DFT results

When Mn on C's site in zinc-blende SiC (charge +1, 2 unpaired electrons, Mn relaxed off the site, like an interstitial beside a vacancy, no free-carrier scattering, 1e20 defects/cm³) is calculated with PBEsol (partly with r²SCAN force constants) + T-matrix and Boltzmann transport (remark: the same calculation in r2SCAN missed its lab check on dopants that give free carriers; the defect's scattering is probably a little low; leaves out scattering by the defect's spin or reorientation; from a small supercell, whose images affect the defect strongly), the mean phonon-defect scattering rate (2 THz) is 0.90 ns⁻¹, the mean phonon-defect scattering rate (3 THz) is 22 ns⁻¹, the mean phonon-defect scattering rate (4 THz) is 72 ns⁻¹, the mean phonon-defect scattering rate (6 THz) is 230 ns⁻¹, the mean phonon-defect scattering rate (8 THz) is 190 ns⁻¹ and the mean phonon-defect scattering rate (12 THz) is 160 ns⁻¹. We ran DFT (r2SCAN) on a free-standing (110) nanofilm (thickness 1.77 nm) of cubic Ir (Fm-3m) (13 ML, T = 300 K, I ∥ [001]) (remark: not checked against measurements) and found that its ballistic conductance per width (Fermi level shifted by -0.2 eV) is 27.7 G₀/nm, its ballistic conductance per width (Fermi level shifted by -0.1 eV) is 26.5 G₀/nm, its ballistic conductance per width (Fermi level shifted by +0.1 eV) is 28.7 G₀/nm and its ballistic conductance per width (Fermi level shifted by +0.2 eV) is 29.5 G₀/nm. When CH3CH2CH2CH3(ads) → CH3CH2CH2CH2(ads) + H(ads) on Si-terminated CoSi2(111) is calculated with rev-vdW-DF2 (remark: not checked against measurements), the reaction energy (each species adsorbed separately) is -0.04 eV. When an O atom (of a hydroxyl; neighbours Zn at 1.96 Å (which has 4 O), Zn at 2.10 Å (5 O), Zn at 2.13 Å (4 O); H at 0.981 Å; 0.98 Å from the defect) at interstitial H (charge +1; as a hydroxyl; nearest metals Zn at 2.5 Å, Zn at 2.5 Å, Zn at 2.6 Å, Zn at 2.6 Å and Zn at 2.6 Å) in indium zinc oxide (amorphous, 1 In per 3 Zn) is calculated with HSE06 ΔSCF on r²SCAN geometries (remark: a learned potential made the glass; includes a lasting rearrangement of the glass; without the cell's charged background, about 0.2 eV higher per unit of positive charge), the core-level O 1s binding-energy shift (relative to its element's mean in the defect-free film) is 1.53 eV. When the tetragonal polymorph of HfO2 (P42/nmc) (coherent with the (111) plane of the polar phase at -1% biaxial strain, in its own most stable orientation) is calculated with DFT-PBEsol (remark: not checked against measurements), the shortest edge of the pseudocubic cell is 5.031 Å, the middle edge of the pseudocubic cell is 5.033 Å and the longest edge of the pseudocubic cell is 5.172 Å. When a V_O–N complex near the a-Al2O3/bixbyite In2O3(001) interface (at a depth of 1.2 Å in amorphous Al2O3 from interface 1) is calculated with hybrid DFT (HSE06) (remark: one site in one model), the net spin moment (charge state -1) is 0.00 μB, the length of the N atom's shortest bond, to Al (charge state -1) is 1.844 Å and the intrinsic atomic orbital (IAO) charge of the N atom (charge state -1) is -1.06 e. We ran r²SCAN+rVV10 on a Hf atom (bonded to 4 Cl, and to O of the surface) of intact adsorbed HfCl4 on trimethylsilylated α-cristobalite SiO2(101) (2.4 OSiMe3/nm², 2.4 OH/nm²) (adsorption density 0.61 nm⁻²) (remark: one of several forms of this termination) and found that its shortest bond length Hf-Cl is 2.30 Å, its longest bond length Hf-Cl is 2.40 Å, its bond length Hf-O (to the surface) is 2.27 Å and its height above the adsorbate-free surface's top heavy atom is -1.3 Å. We ran PBEsol (partly with r²SCAN force constants) + T-matrix and Boltzmann transport on a P_i center in α-Al2O3 (R-3c) (N_defect = 1e20 cm^-3, charge state +3, free-carrier scattering omitted) (remark: the same calculation in r2SCAN missed its lab check on dopants that give free carriers; the defect's scattering is probably a little low) and found that its mean phonon-defect scattering rate from the force-constant change alone (2 THz) is 1.6 ns⁻¹, its mean phonon-defect scattering rate from the force-constant change alone (3 THz) is 9.3 ns⁻¹, its mean phonon-defect scattering rate from the force-constant change alone (4 THz) is 41 ns⁻¹, its mean phonon-defect scattering rate from the force-constant change alone (6 THz) is 350 ns⁻¹, its mean phonon-defect scattering rate from the force-constant change alone (8 THz) is 300 ns⁻¹ and its mean phonon-defect scattering rate from the force-constant change alone (12 THz) is 280 ns⁻¹. When the surface reaction HCN(a) → CH(a) + N(a) on the Si termination of TiSi(210) (unit cell axes b < c < a) is calculated with harmonic transition-state theory on r²SCAN+rVV10//rev-vdW-DF2 (remark: the same calculation in rev-vdW-DF2 missed its lab check on barriers), the log10 of the forward rate constant in s⁻¹ (200 °C) is 3.6, the log10 of the forward rate constant in s⁻¹ (300 °C) is 5.3, the log10 of the forward rate constant in s⁻¹ (400 °C) is 6.5, the log10 of the backward rate constant in s⁻¹ (300 °C, per site at unit coverages) is -1.3 and the log10 of the reaction probability per collision from the gas (300 °C) is 0.0. When Ti at the Σ9 (221)[1-10] symmetric tilt grain boundary in bcc Mo (one solute atom per 0.89 nm²) is calculated with DFT (r2SCAN) (remark: only its sign was checked against measurements), the Rice-Wang change in the work of separation per solute atom (negative if embrittling) (solute at its most stable site on either fracture surface) is 0.11 eV and the change in the work of separation per area (solute at its most stable site on either fracture surface) is 0.02 J/m². We ran ωB97M-V//ωB97X-D3(BJ) on the RuH2(PF3)2⁺ (rearranged structure) + PF3⁻ ion-pair channel of electron collisions with RuH2(PF3)3 in the gas phase (remark: not checked against measurements) and found that its thermochemical threshold energy at 0 K is 10.26 eV. When the reaction [C2H5O]* + MoCl5 → Cl* + [C2H5O]MoCl4 at a full inhibitor layer of ethanol (bound by EtOH → C2H5O* + ½ H2; 5.7 per nm²) on bare (0001) face of ruthenium (1.57 nm² surface unit cell) is calculated with optB88-vdW//r²SCAN+rVV10 (remark: not checked against measurements; a lower path may exist; from a constrained structure, not a true saddle; the products lie above the transition state; the top may be a constrained point on the way into the layer), the transition-state energy (relative to the separated reactants) is -0.74 eV.